bare Cu(111) versus amorphous SiO2 with 4.1 OH per nm², initial uptake of tetrakis(ethylmethylamido)hafnium after the inhibitor butylphosphonic acid (100 Pa; a layer with a one-molecule gap in each cell wherever it stays), precursor at 10 Pa by transition-state theory on optB88-vdW//r²SCAN+rVV10 (no better than guessing on published processes) (remark: r2SCAN+rVV10 missed its lab check on sticking probabilities; first steps on ideal surfaces, not a film's selectivity; one patch of a glass that a learned potential made; the limits are for a further step that takes 1 s or no time; the slab has a lower form; this approach missed its lab check on selectivity; uptake on Cu(111) is rough; uptake on SiO2 may be too high) => lower bound on log10(r_uptake on Cu(111) / r_uptake on SiO2) at 150 °C -40.7, lower bound on log10(r_uptake on Cu(111) / r_uptake on SiO2) at 250 °C -34.8, lower bound on log10(r_uptake on Cu(111) / r_uptake on SiO2) at 350 °C -30.7, upper bound of log_10(r_Cu(111)/r_SiO2), r = uptake rate, at 150 °C -18.4, upper bound of log_10(r_Cu(111)/r_SiO2), r = uptake rate, at 250 °C -16.7, upper bound of log_10(r_Cu(111)/r_SiO2), r = uptake rate, at 350 °C -15.5
6-atom Rh cluster on bare β-Si3N4(0001), without surface reaction by DFT-PBEsol (remark: the same calculation in r2SCAN+rVV10 missed its lab check; a larger cell may hold a lower, longer shape; rests on an intact structure that is metastable against reacting with the surface; the surface is metastable, as it has a lower form) => energy of the heaped or upright form less the flat-lying form 0.90 eV
wurtzite ZnO with Mg on 66.7% of the cation sites, (0001) film at -1% biaxial strain, one quasi-random Mg32Zn16O48 cell, lowest unconstrained path found for polarization reversal in 48 formula units by DFT (LDA) (remark: not checked against measurements) => polarization reversal barrier 63.4 meV per formula unit
hexafluoroacetylacetone (enol) adsorbed on amorphous SiO2 with 4.1 F per nm², coverage 0.69 per nm², intact by r²SCAN+rVV10 (remark: one small patch, and a learned potential made the glass; the surface is metastable, as it has a lower form) => shortest nonbonded distance from F of the adsorbed species to Si of the substrate surface 3.20 Å, largest change in carbon-fluorine bond length on adsorption 0.014 Å
Al substituting for Sc at the metastable form of the coincidence interface of Al3Sc(111) with N-terminated wurtzite AlN(000-1), antisite defect on an Sc site 1.1 Å off the interface plane, 1 antisite per 1.16 nm², 4:13 surface-cell ratio, 13.9° in-plane rotation, AlN under 3.2% and 3.2% strain by DFT (r2SCAN) (remark: not checked against measurements; an idealized interface, with no sites tried inside the AlN; the clean interface may be only metastable) => segregation energy from substitutional solution in the Al3Sc bulk (negative when the solute is bound) -2.12 eV
amorphous In-Ga-O with In:Ga = 3:1, O atom (neighbours In at 2.18 Å (which has 5 O), In at 2.20 Å (6 O), In at 2.22 Å (5 O), In at 2.40 Å (6 O); 2.4 Å from the defect) at an O vacancy holding one H (charge +1; as H on metal; the missing O was bonded to 4 In; nearest metals In at 2.0 Å, In at 2.4 Å, In at 2.5 Å, In at 2.6 Å and In at 3.2 Å) by DFT (r2SCAN) (remark: not checked against measurements; a learned potential made the glass; without the cell's charged background, about 0.2 eV higher per unit of positive charge; with the core hole its sign may differ) => initial-state O 1s core-level shift (CLS) from the mean O binding energy in the defect-free film 0.23 eV, initial-state oxygen 1s core-electron binding energy minus that of the same atom without the defect 0.24 eV
As2Se3 (space group #12), Cl atom occupying a Se lattice site, 4i Wyckoff site, 3 As neighbours, mean distance 2.62 Å, chemical potentials set to the elemental phases by r²SCAN+rVV10 with HSE06 band edges (remark: not checked against measurements) => defect formation energy at mid-gap -0.62 eV, most stable charge state with the Fermi level at midgap 1 e
AlCpI adsorbed on Al/Rh-terminated RhAl(110) by rev-vdW-DF2 (remark: some starts fell apart, so it may be short-lived) => adsorbate net charge from Bader charge analysis 0.17 e, adsorbate-induced work function change, one adsorbate per 1.01 nm² -0.29 eV, highest harmonic vibrational frequency of the adsorbate 3092 1/cm
surface reaction SiI3N(C(CH3)(NCH3))(CH3)(ads) → SiI2N(C(CH3)(NCH3))(CH3)(ads) + I(ads) on CoSi2(111) with Si termination by harmonic transition-state theory on r²SCAN+rVV10//rev-vdW-DF2 (remark: the same calculation in rev-vdW-DF2 missed its lab check on barriers) => lg(k_rev/s⁻¹) at 300 °C, site-normalised, unit coverages -11.9, log10 of the reactive uptake coefficient per gas-surface collision at T = 300 °C -3.5
gaseous AlEtCl2, name: dichloro(ethyl)aluminium by ωB97M-V//ωB97X-D3(BJ) => E(cation, optimized) − E(cation, neutral geometry) -0.94 eV
gaseous HCOOMe, name: methyl formate by ωB97M-V//ωB97X-D3(BJ) => E(cation, optimized) − E(cation, neutral geometry) -0.33 eV
freestanding HfO2 membrane with (-111) faces and 6 cation layers, derived from the monoclinic P21/c polymorph, bare, doped with 1 Al for Hf and 1 F for O per 44 Å² cell, dopants in the second cation layer by r²SCAN on r²SCAN+rVV10 geometries (remark: not checked against measurements) => solution energy (taking up corundum and HF and giving off monoclinic HfO2 and H2O) 0.187 eV per Al, E_vac offset change vs. undoped film (dopant-side face − far face) 0.04 eV
BH3 adsorbed on the Rh(111) surface with 1.3 preadsorbed acetylacetonate ligands per nm², 1.57 nm² cell, acac: acetylacetonate by r²SCAN+rVV10//rev-vdW-DF2 (remark: the same calculation in rev-vdW-DF2 missed its lab check on clean surfaces; the slab's lower magnetic state isn't used; the clean surface's cell may differ in width) => change in E_ads with respect to the pristine surface (positive = less strongly bound) 0.04 eV
one Ru atom on suspended single-layer 1H-WSe2 with two adjacent Se2 double vacancies, each an empty column by HSE06+rVV10 on r²SCAN+rVV10 geometries (remark: the same calculation in r2SCAN+rVV10 missed its lab check) => E_ads at the most favorable site, referenced to the isolated atom, positive for binding 4.98 eV, relative energy of the permeation transition state (reference: isolated atom) -4.68 eV, energy at the most stable site relative to an adatom on the pristine sheet -3.03 eV, energy of the penetration transition state referenced to the adatom on the pristine sheet -2.74 eV
an isolated pair of neutral Al and Ti atoms, lowest electronic state found, relative to the separate atoms by scalar-relativistic MP2 (remark: not checked against measurements) => V(r = 2 Å) 0.851 eV, V(r = 2.2 Å) -0.144 eV
gas-phase dissociation AlCl2(NMe2)⁻ → AlCl2 + NMe2⁻ by ωB97M-V//ωB97X-D3(BJ) (remark: not checked against measurements) => dissociation energy at 0 K 4.17 eV
gas-phase reaction Zn(OtBu)2 → Zn(OH)(OtBu) + Me2C=CH2 by ωB97M-V//PBE0-D3(BJ) (remark: not checked against measurements) => ΔrH(298 K) 59.3 kJ/mol, free energy change ΔG for the reaction at 298 K, 1 bar 2 kJ/mol, free energy change ΔG for the reaction at 500 K, 1 bar -39 kJ/mol, free energy change ΔG for the reaction at 700 K, 1 bar -80 kJ/mol
Si-substituted Pca2₁ HfO2, 6.25% of cation sites, biaxially strained (-2%) (001) film, single Hf30Si2O64 SQS, coherent polarization reversal through the tetragonal structure by DFT (r2SCAN) (remark: not checked against measurements; the tetragonal structure is distorted) => polarization reversal barrier 56.6 meV per formula unit, end-point energy difference of the switching path (final minus initial) at fixed dopant arrangement 11.4 meV per formula unit, ferroelectric polarization P_s along c, half of the total reversal 2P_s 50.0 μC cm⁻²
AlN (space group #186), ordered alloy with sulfur at a site fraction x = 1/8 on the nitrogen sublattice, hexagonal wurtzite, P3m1-symmetric Al8N7S cell with no net charge, stretched along [0001], free of lateral and shear stress by HSE06 on r²SCAN geometries (remark: not checked against measurements; earlier instabilities weren't tested) => estimated ideal tensile strength σ_ideal at the r2SCAN peak-stress strain 30.5 GPa
amorphous form of Ga2O3, Ga atom (bonded to 4 O; to 5 O without the defect; 2.36 Å from the defect) at an O vacancy (charge +2; the missing O was bonded to 4 Ga; nearest metals Ga at 2.1 Å, Ga at 2.2 Å, Ga at 2.3 Å, Ga at 2.4 Å and Ga at 3.3 Å) by DFT (r2SCAN) (remark: not checked against measurements; a learned potential made the glass; without the cell's charged background, about 0.2 eV higher per unit of positive charge; with the core hole its sign may differ) => initial-state Ga 1s core-level shift (CLS) from the mean Ga binding energy in the defect-free film 0.41 eV, initial-state gallium 1s core-electron binding energy minus that of the same atom without the defect 0.35 eV
diamond-cubic Ge, In substitutional, q = -1, defect density 1×10²⁰ cm⁻³, without phonon-carrier scattering by HSE06 (partly with r²SCAN force constants) + T-matrix and Boltzmann transport (remark: the same calculation in r2SCAN missed its lab check on dopants that give free carriers) => lattice thermal conductivity at 300 K with a boundary scattering length of 20 nm 7.30 W/(m·K), lattice thermal conductivity at 300 K with a boundary scattering length of 100 nm 14.6 W/(m·K), lattice thermal conductivity at 300 K with a boundary scattering length of 1000 nm 25.8 W/(m·K)
Si(001)(2×1)-H, band of the scissor of SiH2 bonded to two Si (one mode per cell) at the reacting site before the step H* + H* → H2(g) (with one atom from each of two neighbouring top atoms that aren't dimerised (SiH-H and GeH-H); each site atom also has an outer H), cell area 2.4 nm² by DFT-PBEsol (remark: not checked against measurements) => per-cell infrared absorption intensity for light polarized normal to the surface 12 km/mol
Ca-Hf codoped zincblende GaN with 16.7% and 16.7% of the cations replaced, respectively, stress-free, Ga32Ca8Hf8N48 SQS supercell, one configuration by r²SCAN+rVV10 => volume/cation 25.68 Å^3
Na + Nb system (two neutral atoms in free space), minimum-energy electronic state among those found by scalar-relativistic r²SCAN => energy of the second-lowest electron configuration found relative to the lowest at r = 2.4 Å 0.03 eV, energy of the second-lowest electron configuration found relative to the lowest at r = 2.6 Å 0.07 eV
the gas-phase silylation TiCl4 + Si2Cl6 → Ti(SiCl3)Cl3 + SiCl4 by PBE0-D3(BJ)//ωB97X-D3(BJ) (remark: not checked against measurements) => activation enthalpy ΔH‡ at 298 K for the singlet pathway from isolated reactants 207.8 kJ/mol
amorphous Al2O3 with 7.2×10¹⁴ OH/cm², reaction Si3H8 → SiH(SiH3)2* + H*, 10 Pa gas pressure, 1.11 nm² cell by transition-state theory on HSE06-D3(BJ)//r²SCAN+rVV10 (remark: r2SCAN+rVV10 missed its lab check on sticking probabilities; a higher saddle may lie on the way; a product has no bond to the surface, and might desorb; includes a surface proton's move; one patch of a glass that a learned potential made; the product can fall back, so it assumes a further step that takes 1 s; the slab has a lower form; with estimated vibrations) => log10 of the net turnover frequency in s⁻¹ at 150 °C, neglecting competing reactions -11.8, log10 of the net turnover frequency in s⁻¹ at 250 °C, neglecting competing reactions -12.4, log10 of the net turnover frequency in s⁻¹ at 350 °C, neglecting competing reactions -12.8, log10 of the net turnover frequency in s⁻¹ at 450 °C, neglecting competing reactions -13.0
reaction NiCp(NO)(g) + 2 SiH3N(CH3)2(g) → NiSi2(s) + 2 CH3NCH2(g) + 2 C2H2(g) + CO(g) + 9/2 H2(g) + 1/2 N2(g) by ωB97M(2) with measured sublimation enthalpies and rev-vdW-DF2's formation energy of the solid (remark: the same calculation in ωB97M-V missed its lab check) => ΔH_r at 298 K 4.07 eV
monoclinic HfO2, F atom occupying an O lattice site, charge 0, spin 1/2, on the O site with 3 Hf at a mean 2.08 Å, about C1 symmetry, nucleus: Hf with 7 O at 2.06 to 2.28 Å, 3.27 Å from the atom with the most spin by PBEsol on HSE06 geometries => atomic spin population (Voronoi partitioning) 0.084 electrons
gaseous tBuI, name: tert-butyl iodide by r²SCAN-D4//ωB97X-D3(BJ) => adiabatic ionization energy (AIE) 8.67 eV
reaction Ru(EtCp)(dmpd)* → Ru(cyclo[C(CHCH3)CHCHCHCH])(dmpd)* + H* on Ru(0001) precovered with 3.8 NH per nm², 1.59 nm² cell, dmpd: 2,4-dimethylpentadienyl by RPBE//rev-vdW-DF2 => transition-state energy relative to that on the clean surface, both referenced to the gas phase 0.91 eV
bare RuAl(110) surface, surface Ru atom (bonded to 6 Al and 4 Ru, and to N of the adsorbate; 0.2 Å above the adsorbate-free surface's top heavy atom) beside intact adsorbed SiH3(NMe2), θ = 1.00 nm⁻² by RPBE ΔSCF on r²SCAN+rVV10 geometries (remark: its lab check passed, but had no case like this; at best metastable, as a reacted form is lower) => XPS chemical shift of Ru 3d5/2 from the substrate component 0.20 eV
titanium-doped ZrO2, monoclinic P21/c polymorph, 6.25% cation-site doping, stress-free, Zr30Ti2O64 SQS supercell, one configuration by r²SCAN+rVV10 => lattice parameter β of the monoclinic cell 99.2 deg, volume/cation 34.71 Å^3